Simulation summary

crystal, system, theory, remark, O K-edge absorption onset at a cross section of 0.25 Mb [eV], absorption-weighted mean photon energy ⟨E⟩ at the O K edge from 528 to 548 eV [eV], location of the 1st of 2 maxima in the O K-edge absorption cross-section [eV], O K-edge XAS peak position (peak 2 of 2) [eV]
InGaZnO4 in the amorphous phase, "O atom (neighbours Ga at 2.03 Å (which has 6 O), In at 2.12 Å (5 O), In at 2.18 Å (6 O), In at 2.50 Å (6 O)), defect-free, quenched sample 4, 1 eV broadening, energy scale calibrated to ZnO's measured peak", LAK with a full core hole on r²SCAN geometries, such values missed their lab check; a learned potential made the glass, 531.51, 538.31, 533.0, 538.7